## H_i near the pseudomorphic Si0.5Ge0.5/Si(001) interface, 1.4 Å inside Si0.5Ge0.5 from interface 1, neighbours 1 Ge + 1 Si (charge +1) and 1 Si (charge -1)
HSE06 hybrid DFT results
remark: one site in one model; one charge is only metastable; this method missed its lab check
E_t − E_v (0/-1), Si0.5Ge0.5: -0.06 eV
energy from the 0/-1 defect transition level up to the Si0.5Ge0.5 CBM: 0.79 eV
defect level (0/-1) above E_V of silicon: 0.45 eV
(0/-1) charge transition level below the CBM of Si: 0.67 eV